## CuYBaSe3 (space group #63)
r2SCAN+rVV10 results
formation energy: -1.86 eV per atom

## ZrVMn (space group Imma)
DFT (r2SCAN) results
formation energy: -0.16 eV per atom

## Sn2Ir2Y (space group #129)
DFT (r2SCAN) results
formation energy: -0.58 eV per atom

## Rb2CN2 (rubidium cyanamide) (space group #12)
DFT (r2SCAN) results
formation energy: -0.56 eV per atom